Simulation summary

La4AcN5 [Immm, #71] by hybrid DFT (HSE06) -> calculated least direct gap 0.62 eV, calculated band gap with spin-orbit coupling 0.47 eV, calculated least direct gap with spin-orbit coupling 0.47 eV
FeIr [Pm-3m, #221] by DFT (r2SCAN) -> interband ε2 (3 eV) 27, interband ε2 (5 eV) 7.7